Computed values

transition-state theory on r²SCAN+rVV10 predicts that MoOCl4 adsorbed on a full inhibitor layer of (dimethylamino)trimethylsilane (bound by SiMe3(NMe2) + H* → SiC3H9* + C2H7N; 2.8 per nm²), less one molecule per cell, on amorphous SiO$_2$ surface with an OH density of 4.1 nm⁻² (in-plane cell area 1.45 nm²) (remark: not checked against measurements; one patch of a glass that a learned potential made; the slab has a lower form; with estimated vibrations) has a Arrhenius activation energy of molecular desorption (400 °C) of 0.48 eV, a log10 of the prefactor of molecular desorption in s⁻¹ (400 °C) of 16.6, a log10 of the rate constant of molecular desorption in s⁻¹ (250 °C) of 11.9 and a log10 of the rate constant of molecular desorption in s⁻¹ (400 °C) of 13.0.